Calculated properties

rev-vdW-DF2 predicts that AlI adsorbed on the Al/Rh-terminated RhAl(110) surface has a d_min(Al–Rh), adsorbate Al to surface Rh of 2.43 Å, a shortest bond from adsorbate Al to surface Al of 2.88 Å and an intra-adsorbate Al–I bond length of 2.48 Å.